First-principles data

Ge2LaSr (Pmc21) by r2SCAN meta-GGA -> Ge–Ge nearest-neighbor distance 2.64 Å, La–Ge nearest-neighbor distance 3.21 Å, Sr–Ge nearest-neighbor distance 3.21 Å
Tl2RhBr6 (Fm-3m) by r²SCAN+rVV10 -> Rh–Br nearest-neighbor distance 2.46 Å, Tl–Br nearest-neighbor distance 3.57 Å
Sr4GaP (Cmmm) by r2SCAN meta-GGA -> Sr–P nearest-neighbor distance 3.03 Å, Sr–Ga nearest-neighbor distance 3.19 Å
CeFe2Cl8 (C2/m) by r²SCAN+U+rVV10 -> Fe–Cl nearest-neighbor distance 2.17 Å, Ce–Cl nearest-neighbor distance 2.67 Å
AlMgSr3 (Cmcm) by r2SCAN meta-GGA -> Sr–Mg nearest-neighbor distance 3.49 Å, Sr–Al nearest-neighbor distance 3.50 Å
Ca4Mg3Zn2 (C2/m) by r2SCAN meta-GGA -> Mg–Zn nearest-neighbor distance 2.86 Å, Ca–Zn nearest-neighbor distance 3.15 Å
C11H17CdCl2N3 (P-1) by r²SCAN+rVV10 -> H–C nearest-neighbor distance 1.08 Å, N–C nearest-neighbor distance 1.27 Å, N–Cd nearest-neighbor distance 2.34 Å, Cd–Cl nearest-neighbor distance 2.49 Å
Fe3MnNi6 (P21/m) by r2SCAN meta-GGA -> Ni–Ni nearest-neighbor distance 2.45 Å, Fe–Ni nearest-neighbor distance 2.46 Å, Mn–Ni nearest-neighbor distance 2.48 Å
MnPdS4 (Imma) by r2SCAN meta-GGA -> Mn–S nearest-neighbor distance 2.34 Å, Pd–S nearest-neighbor distance 2.39 Å
C15H18O3S (P21) by r²SCAN+rVV10 -> C–H nearest-neighbor distance 1.08 Å, C–O nearest-neighbor distance 1.21 Å, C–C nearest-neighbor distance 1.39 Å, O–S nearest-neighbor distance 1.45 Å
H2PbS2 (Pm) by r2SCAN meta-GGA -> H–S nearest-neighbor distance 1.35 Å, Pb–S nearest-neighbor distance 2.64 Å
AgAu3Sr2Zn4 (P-4m2) by r2SCAN meta-GGA -> Au–Zn nearest-neighbor distance 2.56 Å, Ag–Zn nearest-neighbor distance 2.61 Å, Sr–Au nearest-neighbor distance 3.43 Å